Compound; Symmetry; System; Functional; Remark; Initial-state O 1s binding-energy shift from the perfect crystal (one atom 3.2 Å from the defect's centre, the 2nd highest in value of 3 sorts there) [eV]; Initial-state O 1s binding-energy shift from the perfect crystal (one atom 3.2 Å from the defect's centre, the highest in value of 3 sorts there) [eV]; Initial-state O 1s binding-energy shift from the perfect crystal (one atom 3.3 Å from the defect's centre) [eV]; Initial-state O 1s binding-energy shift from the perfect crystal (one atom 3.5 Å from the defect's centre) [eV]; Initial-state O 1s binding-energy shift from the perfect crystal (one atom 4.0 Å from the defect's centre, the lower in value of 2 sorts there) [eV]; Initial-state O 1s binding-energy shift from the perfect crystal (one atom 4.0 Å from the defect's centre, the higher in value of 2 sorts there) [eV]
monoclinic hafnia; P21/c, #14; Sn_Hf–Sr_Hf center, charge state -2; r2SCAN; such values missed their lab check; -0.93; -0.21; -1.11; -0.04; -0.80; 0.03